- cubic Sc4O [Pm-3m, #221], V_{Sc}⁰ defect (14-fold site), in the oxygen-rich limit, using a cell of 35 atoms: MACE-MPA-0 (machine-learned potential) formation enthalpy 0.36 eV
- tetragonal PdCuAsO [P4/nmm, #129]: DFT (LDA) near-Fermi-level density of states (DOS, window half-width ≈ 0.2 eV) 0.523 states/eV per atom
- GaS [R-3m], Mo substituting for S, 1 in 14: rMS-RPBEl net spin magnetisation per cell 2 μ_B, largest local magnetic moment (spin contribution) 1.818 μ_B
- hexagonal Rh3Co13 [P-6m2, #187], Cu_{Rh} defect (site 1 of 2), on 1 of 9 sublattice sites: DFT-r2SCAN near-Fermi-level density of states (DOS, window half-width ≈ 0.4 eV) 0.819 states/eV per atom, degree of spin polarisation around E_F -65.01 %, net spin magnetisation per cell 80.36 μ_B, largest local magnetic moment (spin contribution) 2.057 μ_B